Crystal	Space group	Case	Theory	Remark	Result
diffusion of the interstitial F along the Σ5 (310)[001] symmetric tilt grain boundary in θ-CuAl2	-	-	RPBE	not checked against measurements	migration barrier (along [001]) 0.23 eV; migration barrier (along [1-30]) 1.30 eV; migration barrier in the easiest direction minus the bulk's -0.04 eV; migration barrier in the easiest direction minus the bulk's, plus the segregation energy -0.10 eV
amorphous In-Ga-O with In:Ga = 1:5	-	O atom (bonded to 3 Ga; 3.76 Å from the defect) at interstitial H (charge -1; as H on metal; nearest metals Ga at 1.5 Å, In at 2.5 Å, Ga at 2.8 Å, Ga at 2.9 Å and Ga at 3.2 Å)	LAK on r2SCAN geometries	such values missed their lab check; a learned potential made the glass; usually not the lowest form at this charge	quadrupole coupling C_Q of ¹⁷O 3.30 MHz
beta-gallia	-	Hf(Ga)-V(Ga) complex, charge -1, spin 1/2, on the Ga site with 4 O at a mean 1.84 Å and the Ga site with 4 O at a mean 1.84 Å, about Cs symmetry, nucleus: O with 2 Ga at 1.98 to 1.99 Å, with the most spin	DD-PBE0 on HSE06 geometries	this charge is never the stable one	isotropic ¹⁷O hyperfine coupling a -47.2 MHz; axial ¹⁷O hyperfine coupling b (A∥ = a + 2b) -136 MHz; quadrupole coupling eQVzz/h of ¹⁷O -14.8 MHz; net spin on the atom (in its Voronoi cell) 0.938 electrons
monoclinic hafnium dioxide	No. 14	W(Hf)-V(O) complex, at the O site with 3 Hf neighbors (average distance 2.08 Å), spin moment 2 μB in the 0 charge state and 3 μB in the -1 charge state, with the 0 charge state in a metastable structure	DFT-r2SCAN	the host also self-traps holes; such barriers missed their lab check, and real ones can be far lower	Marcus capture barrier (hole capture at charge -1) 1.84 eV
adsorbate-free Ta(110)	-	surface Ta atom (bonded to 10 Ta, and to Cl and Hf of the adsorbate; level with the adsorbate-free surface's top heavy atom; one of 2 alike) beside the adsorbed product of the step HfCl4 → HfCl3* + Cl*, θ = 0.81 nm⁻²	r2SCAN+rVV10	the product may have lower forms	shortest bond length Ta-Ta 2.75 Å; longest bond length Ta-Ta 3.40 Å; bond length Ta-Cl (to the adsorbate) 2.69 Å; bond length Ta-Hf (to the adsorbate) 2.88 Å
(CH₃)₂NNH₂* → CH₃N(CH₂)NH₂* + H* on Ir(111) precovered with 7.8 CO/nm²	-	slab cell with a surface area of 1.03 nm²	RPBE//rev-vdW-DF2	the layer rearranges into a higher form than its reference, and a lower one may exist	energy of the transition state less that on the clean surface, both relative to the gas 2.13 eV
intermediate complex in the ligand exchange WH₃(O)Cl + BH₃ → WH₄(O) + BH₂Cl in the gas phase	-	S = 0, new bonds formed and old bonds not yet broken	PBE0-D3(BJ)//ωB97X-D3(BJ)	not checked against measurements	enthalpy at 298 K relative to the separated reactants -110.1 kJ/mol
an extra Ag atom in amorphous Ru46W28N26	-	relaxed from the largest voids, mean over sites	PBEsol on r2SCAN geometries	the same calculation in r2SCAN missed its lab check; a learned potential made the glass; the glass settled further at some sites; single hops understate the barrier to diffusion	barrier of the easiest single hop 2.01 eV; solution energy at the easiest hop's saddle (against bulk Ag) 3.05 eV
polar orthorhombic Hf₀.₅Zr₀.₅O₂ (space group Pca2₁)	-	epitaxial constraint: polar phase (011), biaxial strain +3%, orientation of lowest energy for this phase, 1 SQS, Hf₁₆Zr₁₆O₆₄	DFT-r2SCAN	not checked against measurements	energy relative to the polar Pca21 film 0.0 meV per formula unit
short-circuited IrO₂(100)/Hf₀.₅Zr₀.₅O₂(001)/IrO₂(100) capacitor with a polar Pca2_1 film and O-terminated electrodes	-	8 cation planes thick, ordered alloy, rutile IrO2 strained to fit the film, abrupt single-domain model, polarization counted from cubic fluorite, with 1/2 N added for each outermost cation at its top interface, polarized toward the top interface	PBEsol on r2SCAN+rVV10 geometries	the same calculation in HSE06 missed its lab check	electron barrier (interface that the polarization points away from) 3.05 eV; electron barrier (interface that the polarization points toward) 2.31 eV; hole barrier (interface that the polarization points away from) 0.94 eV; hole barrier (interface that the polarization points toward) 1.68 eV
TiN(111), with a full layer of NH in the places of the next N	-	band of the bend of NH bonded to three Ti (the 3rd highest in wavenumber of 3 such; 11 modes per cell), 0.9 nm² cell	rev-vdW-DF2	such values missed their lab check in r2SCAN+rVV10; an idealized termination	harmonic wavenumber (intensity-weighted mean) 506 cm-1
Ru(tmm)(CO)3 adsorbed on Al-terminated RuAl(100) precovered with 5.0 C2H5 per nm²	-	1.61 nm² cell, tmm: trimethylenemethane	rev-vdW-DF2	this method missed its lab check on clean surfaces	adsorption energy (negative if bound) -0.35 eV
the aqueous oxidation of the Ge-Ge bond of Ge(GeH3)2(OH)-GeH3 (a cluster model of germanium) by ClO⁻	-	3 further explicit waters, etchant at 1 mol/L, one-step oxidation	PBE0-D3(BJ)/SMD//B3LYP-D4	this method missed its lab check; only the oxidant's O transfer was searched, and its Cl transfer may be much faster; ωB97M-V's barriers for Ge and SiGe are far above those from measured etch rates	Gibbs energy barrier at 25 °C (largest rise from the reactants or any minimum reached first) 81.4 kJ/mol; log10 of the Eyring rate per bond in s⁻¹ (25 °C, 1 mol/L of etchant) -1.5
amorphous InGaZnO_x (In/Ga/Zn molar ratio 10/1/1)	-	O atom (neighbours In at 2.08 Å (which has 5 O), In at 2.09 Å (5 O), In at 2.19 Å (5 O), In at 2.39 Å (6 O)), defect-free quenched configuration #5	r2SCAN ΔSCF	not checked against measurements; a learned potential made the glass	core-level O 1s binding-energy shift (relative to its element's mean in the defect-free film) 0.63 eV
Al_2/ML-MoSe₂ (ML = monolayer)	-	most stable structure located, not reacted with the substrate	HSE06+D3(BJ)//r2SCAN+rVV10	the same calculation in r2SCAN+rVV10 missed its lab check	binding energy per atom against isolated adatoms (positive if bound) 0.03 eV; energy to detach one atom as an isolated adatom 0.06 eV; binding energy per atom against free atoms (positive if bound) 1.69 eV
decomposition of SiH₃Cl* to SiH₂Cl* + H* over Ni/Si-terminated NiSi(111) in the presence of coadsorbed PF₃ (2.6 nm⁻²)	-	slab cell with a surface area of 1.16 nm²	rev-vdW-DF2	this method missed its lab check on clean surfaces' barriers; the clean surface's value is doubtful	energy of the transition state less that on the clean surface, both relative to the gas 0.32 eV
amorphous InGaZnO_x (In/Ga/Zn molar ratio 3/2/1)	-	Zn atom (neighbours O at 1.98, 1.99, 2.01 and 2.01 Å; nearest metal Ga at 3.29 Å; 2.78 Å from the defect) at interstitial H (charge +1; as a hydroxyl; nearest metals Ga at 2.5 Å, In at 2.7 Å, Zn at 2.8 Å, Ga at 3.1 Å and In at 3.1 Å)	LAK ΔSCF on r2SCAN geometries	not checked against measurements; a learned potential made the glass; includes a lasting rearrangement of the glass; without the cell's charged background, about 0.2 eV higher per unit of positive charge	core-level Zn 2p binding-energy shift (relative to its element's mean in the defect-free film) 0.30 eV
alpha-quartz silicon dioxide	-	F(O)-Zr(Si) complex, most stable configuration of each charge state	DFT-HSE06	not checked against measurements	transition level above valence band (+1/-1) 5.20 eV; pressure coefficient of the transition level's height above the valence band (+1/-1) 75 meV/GPa; pressure coefficient of the transition level's depth below the conduction band (+1/-1) 31 meV/GPa
theta-aluminium oxide	-	Si(Al)-Si(Al) complex, charge +1, spin 1/2, on the Al site with 4 O at a mean 1.77 Å and the Al site with 4 O at a mean 1.77 Å, about Cs symmetry, nucleus: Al with 6 O at 1.86 to 2.00 Å, 3.31 Å from the atom with the most spin	DFT-HSE06	this charge is never the stable one	quadrupole coupling eQVzz/h of ²⁷Al 3.54 MHz; field-gradient asymmetry η 0.23; net spin on the atom (in its Voronoi cell) 0.019 electrons; net s spin on the atom (in its PAW sphere) 0.008 electrons; net p spin on the atom (in its PAW sphere) 0.009 electrons; net d spin on the atom (in its PAW sphere) 0.003 electrons
amorphous InGaZnO_x (In/Ga/Zn molar ratio 2/1/1)	-	O atom (bonded to 3 In and 1 Ga; 2.53 Å from the defect) at interstitial H (charge -1; as H on metal; nearest metals Ga at 1.6 Å, In at 2.6 Å, Ga at 2.7 Å, Zn at 2.7 Å and Ga at 2.8 Å)	HSE06 on r2SCAN geometries	such values missed their lab check; a learned potential made the glass; usually not the lowest form at this charge	quadrupole coupling C_Q of ¹⁷O 4.17 MHz
β-Si₃N₄(0001) with F and NH coverages of 6.0 and 6.0 nm⁻²	-	etch step (*N)2SiF2 + H2O(g) → (*N)SiF2(OH) + *NH (H2O breaking the Si-N back bond; once the site has reacted with 1 HF; the site also has a dative bond to *NH2), A_cell = 1.50 nm²	HSE06-D3(BJ)//r2SCAN+rVV10 with a ωB97M-V cluster correction	r2SCAN+rVV10 missed its lab check on barriers; a higher saddle may lie on the way; a lower path may exist; other bonds change too	reverse barrier 1.94 eV
amorphous In-Zn-O with In:Zn = 1:2	-	O atom (neighbours Zn at 1.92 Å (which has 4 O), In at 2.08 Å (4 O), In at 2.15 Å (5 O), Zn at 2.19 Å (5 O); 3.19 Å from the defect) at interstitial H (charge -1; as H on metal; nearest metals In at 1.8 Å, Zn at 1.9 Å, Zn at 2.1 Å, In at 2.9 Å and In at 2.9 Å)	LAK on r2SCAN geometries	such values missed their lab check; a learned potential made the glass; usually not the lowest form at this charge; the sign means little, as η is near 1	quadrupole coupling C_Q of ¹⁷O -1.43 MHz; field-gradient asymmetry η 0.79
Ge(111):H, one H on each top Ge atom, after substituting F for 7.2 H per nm²	-	reaction H(surface) + HF(g) → F(surface) + H2(g), 1.25 nm² slab cell	RPBE//r2SCAN+rVV10	r2SCAN+rVV10 missed its lab check on metals	mean reaction energy (from zero up to this coverage) -0.19 eV; mean reaction energy (from 4.8 per nm² up to this coverage) -0.05 eV
Co	P63/mmc	cleavage through a sheet of Hf on Co sites in the (0001) plane, 4.78 Hf per nm² or 1 per 4 primitive cells of the plane, neutral cell, cut between atomic planes 1.98 Å apart	DFT-PBEsol	-	rigid separation energy (at a rigid opening of 0.25 Å) 0.377 J/m²; rigid separation energy (at a rigid opening of 0.45 Å) 0.978 J/m²; rigid separation energy (at a rigid opening of 0.56 Å) 1.344 J/m²; rigid separation energy (at a rigid opening of 0.65 Å) 1.645 J/m²; rigid separation energy (at a rigid opening of 0.9 Å) 2.428 J/m²; rigid separation energy (at a rigid opening of 1.4 Å) 3.609 J/m²
SiH₂I_ad → SiH₂_ad + I_ad on the (010) facet of ScSi terminated by both Sc and Si (axis lengths c < a < b)	-	-	harmonic transition-state theory on RPBE//rev-vdW-DF2	a bond is so stretched that an adsorbate may be little more than its pieces	log10 of the forward rate constant in s⁻¹ (200 °C) 11.7; log10 of the forward rate constant in s⁻¹ (300 °C) 12.0; log10 of the forward rate constant in s⁻¹ (400 °C) 12.1
perovskite SrTiO3 with 2 Er for Ti and 1 O vacancy in 8 formula units	-	lowest arrangement found, stress-free, space group P1	DFT-PBEsol	not checked against measurements	lowest zone-center optical phonon (39-atom cell, no LO-TO splitting) 47 cm-1; highest zone-center optical phonon (39-atom cell, no LO-TO splitting) 816 cm-1
glassy Hf₂Si₂O₅N₂	-	reaction Hf-N + H2 → Hf-H + H-N of one molecule with one Hf-N bond, avg. over 3 typical bond sites	r2SCAN on r2SCAN+rVV10 geometries	the same calculation in r2SCAN+rVV10 missed its lab check on reaction energies; a learned potential made the glass; the search is unsure in glasses with a metal; at some sites the attacked bond doesn't fully break; the product is barely a minimum; at some sites the search may have missed a lower form; at some sites it includes a lasting rearrangement of the glass	reaction energy (from the free gas and the empty glass, negative if favourable) 1.81 eV
4H-SiC(0001):H (1 H per top Si)	-	etch step (*C)3Si• + PF5(g) → (*C)3SiF + PF4(g) (the dangling bond taking F from PF5), A_cell = 0.98 nm²	HSE06-D3(BJ)//r2SCAN+rVV10	this method missed its lab check on barriers; on the hexagonally stacked one of this polytype's two terraces; semilocal DFT tends to lower or remove radicals' barriers	activation barrier (from the adsorbed state) 0.84 eV; transition-state energy (relative to the separated reactants) 0.58 eV; reverse barrier (from the adsorbed products) 1.91 eV; overall barrier (largest rise from any state to a later one, desorption included) 0.84 eV
indium(III) phosphide	-	N(P)-Si(In) complex, charge +1, atom: Si with 1 N at 1.79 Å and 3 P at 2.34 Å, part of the defect	r2SCAN ΔSCF	such values missed their lab check; one k-point can split like atoms by about 0.3 eV; the frozen core may make Si's shifts 10 to 20% too large	core-level Si 2p binding-energy shift (relative to Si on In's site at charge +1) 0.19 eV; initial-state part of the Si 2p shift (relative to Si on In's site at charge +1) 0.09 eV; final-state (screening) part of the Si 2p shift (relative to Si on In's site at charge +1) 0.10 eV
TiN(001)/a-Ta₂O₅/TiN(001) stack with 5.2 extra O atoms per nm²	-	O atom (bonded to 2 Ta at 1.88 to 1.97 Å with an angle of 138°; 2.5 Å from the defect's centre; 4.1 Å into the amorphous Ta2O5 from the electrode's outer plane) at interstitial O (1.8 Å into the amorphous Ta2O5 from the electrode's outer plane) in a stack	DFT-r2SCAN	one small model of the interface; includes a wider rearrangement of the stack	Bader charge of O (ground state) -1.17 e; gain of electrons on the atom with a core hole (in the bands within about 1 eV of the Fermi level) 0.00
the reaction RuCl2(CO)3* → RuCl(CO)3* + Cl* on Ru(0001) precovered with 3.9 CH3 per nm²	-	1.02 nm² cell	harmonic transition-state theory on optB88-vdW//rev-vdW-DF2	the same calculation in rev-vdW-DF2 missed its lab check on clean surfaces' barriers; it may split as it lands; may be too fast, as any rise to the separated fragments isn't counted	log10 of the forward rate constant in s⁻¹ (200 °C) 10.9; log10 of the forward rate constant in s⁻¹ (300 °C) 11.2; log10 of the forward rate constant in s⁻¹ (400 °C) 11.3
orthorhombic iridium monosilicide	No. 62	tin diffusion by exchange with a vacancy, Si sublattice, paired with V_Si, lattice parameters b < a < c	DFT-r2SCAN	-	Bader charge of Sn (at the transition state) 0.96 e; magnetic moment of Sn (at the transition state) 0 μB; relaxation volume (at the transition state) 6.7 Å³; shortest Sn-Ir distance (at the transition state) 2.58 Å; shortest Sn-Si distance (at the transition state) 2.80 Å